DFT results

With SevenNet-l3i5 (machine-learned potential), we obtain for a (111) slab of RhAl3 (space group Pm-3m) (8.9-Å-thick slab) a specific surface energy of 0.62 J m-2. Calculations on a (110) slab of half-Heusler ScNiSb (10.7-Å-thick slab) with DFT-PBEsol yield a specific surface energy of 1.59 J m-2. With PET-MAD-S 1.6 (machine-learned potential), we obtain for a (11-20) slab of NbAlMo (space group P3m1) (11.3-Å-thick slab) a specific surface energy of 2.40 J m-2. With DFT-PBE, we obtain for a (110) slab of RuRhAl2 (space group P4/mmm) (6.4-Å-thick slab) a specific surface energy of 2.12 J m-2. With DFT (LDA), we obtain for a (010) slab of CoWP (space group Pnma) (7.5-Å-thick slab) (remark: doubtful: it includes the strain energy of another functional's geometry) a specific surface energy of 2.98 J m-2. With PET-OMAD-S (machine-learned potential), we obtain for a (11-20) slab of ZnSiAsBi (space group R3m) (4.2-Å-thick slab) a specific surface energy of 0.50 J m-2. With DFT-PBE, we obtain for the (11-20) surface of VNiF (space group R3m) (6.6 Å film) a specific surface energy of 1.24 J m-2. With DFT-PBEsol, we obtain for the (11-20) surface of Cd5S4Se (space group R3m) (4.2 Å film) a specific surface energy of 0.34 J m-2. With DFT-PBEsol, we obtain for the (001) surface of rock-salt PbTe (space group Fm-3m) (16.1 Å film) a specific surface energy of 0.25 J m-2. Calculations on a (001) slab of PdAu (space group P2/m) (18.4-Å-thick slab) with EAM (force field) yield a specific surface energy of 1.18 J m-2. With MACE-MPA-0 (machine-learned potential), we obtain for a (11-20) slab of PtNiAl3 (space group P3m1) (4.1-Å-thick slab) a specific surface energy of 1.38 J m-2. Calculations on a (010) slab of orthorhombic V2O5 (space group Pmmn) (5.8-Å-thick slab) with MACE-MPA-0 (machine-learned potential) yield a specific surface energy of 0.60 J m-2. With PW91, we obtain for a (001) slab of NaCl-type CaTe (12.6-Å-thick slab) (remark: doubtful: it includes the strain energy of another functional's geometry) a specific surface energy of 0.27 J m-2. Calculations on the (010) surface of PtPd3Ni2Si3 (space group Amm2) (15.8 Å film) with DFT (LDA) (remark: doubtful: it includes the strain energy of another functional's geometry) yield a specific surface energy of 2.46 J m-2. Calculations on a (11-20) slab of FeCo2 (space group P-6m2) (4.9-Å-thick slab) with DFT-r2SCAN (remark: doubtful: it includes the strain energy of another functional's geometry) yield a specific surface energy of 2.08 J m-2. Measurements on Mo (Im-3m) find a mean surface energy of 1.96 J/m² (solid at melting point). Calculations on the (110) surface of Mo (space group Im-3m) (6.7 Å film) with PW91 (remark: doubtful: it includes the strain energy of another functional's geometry) yield a specific surface energy of 2.89 J m-2.